Formula  Case  Method  Remark  Result
diamond (carbon)  Mg(C), charge -1, spin 1/2, about C3v symmetry, nucleus: C with 4 C at 1.49 to 1.56 Å and 1 Mg at 2.55 Å, 1.49 Å from the atom with the most spin, mean of 3 alike  hybrid DFT (HSE06)  -  carbon-13 contact hyperfine coupling -19.4 MHz; axial component b of the carbon-13 hyperfine tensor (A∥ = a + 2b) 1.79 MHz; site spin magnetisation (Voronoi-cell integration) 0.002 electrons; atomic s spin population ρ_s (PAW sphere) -0.003 electrons; atomic p spin population ρ_p (PAW sphere) -0.007 electrons
4H-silicon carbide  B(C)–Oᵢ, 4H polytype, charge +2, spin 1/2, on the quasi-cubic site of C, about Cs symmetry, nucleus: C with 4 Si at 1.84 to 1.90 Å, 2.81 Å from the atom with the most spin, mean of 2 alike  r²SCAN on HSE06 geometries  in a test radical the isotropic part was over 25% off the all-electron value  carbon-13 contact hyperfine coupling 12.5 MHz; axial component b of the carbon-13 hyperfine tensor (A∥ = a + 2b) 5.41 MHz